First-principles data

## bare TiN(100), surface Ti atom (bonded to H and 5 N; 0.1 Å below the adsorbate-free surface's top heavy atom; one of 2 alike) beside intact adsorbed SiH3(NMe2), coverage 0.86 per nm²
r2SCAN ΔSCF on r2SCAN+rVV10 geometries results
remark: its lab check passed, but had no case like this
Ti 2p3/2 core-level shift with respect to the substrate line: 0.07 eV
initial-state contribution to the substrate-referenced titanium 2p3/2 binding-energy shift: 0.14 eV
ΔBE_final(Ti 2p3/2) vs. substrate peak: -0.07 eV

## bare InP(110), Ti atom (in C6H18N3Ti; bonded to 3 N, and to P of the surface) of the adsorbed product of the step Ti(NMe2)4 → Ti(NMe2)3* + NMe2*, coverage 0.68 per nm²
HSE06 ΔSCF on r2SCAN+rVV10 geometries results
remark: not checked against measurements; the product may have lower forms; less sure, as electrons probably drifted into a level that the hole pulls down; less sure for a transition metal in a compound
core-level Ti 2p3/2 binding-energy shift (relative to Ti bonded to 4 N in gaseous Ti(NMe2)4): 0.24 eV

## pristine (001) facet of C54-type TiSi2, Ti atom (bonded to 4 F, and to 2 Si of the surface) of intact adsorbed TiF4, coverage = 0.64/nm2
PBEsol ΔSCF on r2SCAN+rVV10 geometries results
remark: its lab check passed, but had no case like this; the thin slab distorts; the surface is metastable, as it has a lower form; less sure for a transition metal in a compound
Ti 2p3/2 core-level shift with respect to the substrate line: 2.20 eV

## bare (101) surface of anatase TiO2, surface Ti atom (bonded to 5 O, and to N of the adsorbate; 0.7 Å below the adsorbate-free surface's top heavy atom; one of 2 alike) beside intact adsorbed SiMe2(NMe2)2, coverage = 0.86/nm2
PBEsol ΔSCF on r2SCAN+rVV10 geometries results
remark: its lab check passed, but had no case like this; less sure, as electrons probably drifted into a level that the hole pulls down; less sure for a transition metal in a compound
Ti 2p3/2 core-level shift with respect to the substrate line: -0.10 eV

## hydroxylated hexagonal La2O3(0001), with 10.0 OH per nm², Ti atom (in C6H18N3Ti; bonded to 3 N, and to 2 O of the surface) of the adsorbed product of the step O-H* + Ti(NMe2)4 → O-Ti(NMe2)3* + HNMe2, coverage 0.83 per nm²
r2SCAN ΔSCF on r2SCAN+rVV10 geometries results
remark: not checked against measurements; one of several forms of this termination; the surface is metastable, as it has a lower form; the product may have lower forms; a little less sure, as it converged slowly; less sure for a transition metal in a compound
core-level Ti 2p3/2 binding-energy shift (relative to Ti bonded to 4 N in gaseous Ti(NMe2)4): -0.88 eV
final-state (screening) part of the Ti 2p3/2 shift (relative to Ti bonded to 4 N in gaseous Ti(NMe2)4): -0.76 eV

## clean Pt(111), Ti atom (in Cl3Ti; bonded to 3 Cl, and to 3 Pt of the surface) of the adsorbed product of the step TiCl4 → TiCl3* + Cl*, coverage = 0.94/nm2
r2SCAN ΔSCF on r2SCAN+rVV10 geometries results
remark: not checked against measurements; the program warned about the relaxation's electronic state; the product may have lower forms; less sure for a transition metal in a compound
Ti 2p3/2 BE shift from Ti with 4 bonded Cl neighbors in TiCl4 vapor (WF of the adsorbate-free surface added): -3.67 eV
titanium 2p3/2 chemical shift (initial-state part, relative to titanium bonded to 4 Cl in TiCl4 vapour, after adding the work function of the surface without adsorbates): -0.39 eV
final-state (FS) term of the Ti 2p3/2 CLS (ref. Ti bound to 4 Cl in TiCl4 gas, adsorbate-free surface WF added): -3.28 eV

## monoclinic HfO2(001) hydroxylated to 7.6 bridged OH groups/nm², Ti atom (in C9H21O3Ti; bonded to 3 O, and to 3 O of the surface) of the adsorbed product of the step O-H* + Ti(OiPr)4 → O-Ti(OiPr)3* + iPrOH, coverage = 0.95/nm2
r2SCAN ΔSCF on r2SCAN+rVV10 geometries results
remark: not checked against measurements; the product may have lower forms; less sure for a transition metal in a compound
core-level Ti 2p3/2 binding-energy shift (relative to Ti bonded to 4 O in gaseous Ti(OiPr)4): 0.30 eV
initial-state part of the Ti 2p3/2 shift (relative to Ti bonded to 4 O in gaseous Ti(OiPr)4): 1.50 eV
final-state (screening) part of the Ti 2p3/2 shift (relative to Ti bonded to 4 O in gaseous Ti(OiPr)4): -1.20 eV